DFT results

With r²SCAN+rVV10, we obtain for a surface Mo atom (bonded to 10 Mo, and to 2 C of the adsorbate; 0.1 Å above the adsorbate-free surface's top heavy atom; one of 4 alike) beside reacted Hf(MeCp)2Me(OMe) (rearranged) on bare Mo(110) (coverage 0.65 per nm²) (remark: other products may be lower) a shortest Mo–Mo bond of 2.70 Å, a longest Mo–Mo bond length of 3.18 Å, a min. Mo-C bond length (C in adsorbate) of 2.31 Å and a longest Mo–C bond length to the adsorbate of 2.48 Å.